When an In atom (bonded to 6 O; 3.63 Å from the defect) at an O vacancy (charge 0; the missing O was bonded to 2 In and 1 Ga; nearest metals In at 1.5 Å, In at 1.8 Å, Ga at 2.2 Å, In at 3.6 Å and Ga at 3.7 Å) in amorphous In-Ga-Zn-O (In:Ga:Zn = 3:2:1) is calculated with LAK on r²SCAN geometries (remark: such values missed their lab check, which had only other elements; a learned potential made the glass; the structure isn't a minimum in HSE06), the C_Q(¹¹⁵In) is -192 MHz.